According to PBE, Sn2Si6C7Ge (P3m1, No. 156) (biaxially strained by +2.4% in the (0001) plane, cell otherwise fixed) has a ⟨dNN⟩ of 1.991 Å, a shortest bond length from Ge to its first coordination sphere of 2.298 Å and a longest Ge–X distance (X = first-shell neighbor) of 2.432 Å.